Calculated properties

Compound; Space group; System; Functional; Result
chalcopyrite copper indium ditelluride; -; biaxially strained by -0.5% in the (110) plane; GGA-PBEsol; "energy relative to the unstrained cell 0.413 meV/atom; mean in-plane stress, positive in tension -0.453 GPa"
BeHg2Zn2Se5; I-4m2; -2.4% uniaxial strain along [100]; r²SCAN; "energy relative to the unstrained cell 3.018 meV/atom; uniaxial stress, positive in tension -1.696 GPa"
GeSi5; Imm2; -0.75% [010] uniaxial strain; GFN1-xTB (tight binding); "energy relative to the unstrained cell 0.470 meV/atom; uniaxial stress, positive in tension -0.901 GPa"
ordered SbSeBr0.25Cl0.75; P3m1; -1.2% [1-100] uniaxial strain; r²SCAN+D3(BJ); "energy relative to the unstrained cell 0.597 meV/atom; uniaxial stress, positive in tension -0.565 GPa"
CdP2 (cadmium diphosphide); Pna2_1; ε = -1.5% along [010], all other strain components zero; PBEsol+D3; "energy relative to the unstrained cell 1.600 meV/atom; uniaxial stress, positive in tension -1.569 GPa"
HfRb2Cl2I4; C2/m; +0.5% [100] uniaxial strain; r²SCAN; "energy relative to the unstrained cell 0.064 meV/atom; uniaxial stress, positive in tension 0.105 GPa"
HfTe; I4_1md; sheared by +2.25% between the [110] and [001] axes; HSE12s; "energy relative to the unstrained cell 1.676 meV/atom; shear stress 1.171 GPa"
KAg2SbSe4; I-42m; -0.5% biaxial strain in the (100) plane; r²SCAN; "energy relative to the unstrained cell 0.073 meV/atom; mean in-plane stress, positive in tension -0.106 GPa"
zinc-blende Si0.5Ge0.5; -; +1.2% [001] uniaxial strain; GGA-PBEsol; "energy relative to the unstrained cell 1.057 meV/atom; uniaxial stress, positive in tension 1.317 GPa"
Co3Si; P63/mmc; +2.4% uniaxial strain along [0001], other dimensions held; PET-MAD-S 1.6 (machine-learned potential); "energy relative to the unstrained cell 7.985 meV/atom; uniaxial stress, positive in tension 10.33 GPa"
wurtz-kesterite CZSiS; -; +1% [100] uniaxial strain; GGA-PBEsol; "energy relative to the unstrained cell 0.819 meV/atom; uniaxial stress, positive in tension 1.488 GPa"
scheelite strontium tungsten oxide; I4_1/a; ε = +1.5% along [110], all other strain components zero; GGA-PBEsol; "energy relative to the unstrained cell 1.290 meV/atom; uniaxial stress, positive in tension 1.855 GPa"
BaPt3; R-3m; -4.5% uniaxial strain along [11-20]; MACE-MPA-0 (machine-learned potential); "energy relative to the unstrained cell 30.98 meV/atom; uniaxial stress, positive in tension -8.648 GPa"
ordered ZnGa1.5Al0.5O4; R-3m; biaxially strained by -3% in the (0001) plane; SevenNet-l3i5 (machine-learned potential); "energy relative to the unstrained cell 22.54 meV/atom; mean in-plane stress, positive in tension -11.91 GPa"
Au5AgPt2; I4/mmm; -1% [110] uniaxial strain; PET-OMAD-S (machine-learned potential); "energy relative to the unstrained cell 0.261 meV/atom; uniaxial stress, positive in tension -0.513 GPa"
pyrochlore Sc2Si2O7; Fd-3m; -3% biaxial strain in the (111) plane; rigid-ion Morse (force field); "energy relative to the unstrained cell 5.313 meV/atom; mean in-plane stress, positive in tension -3.778 GPa"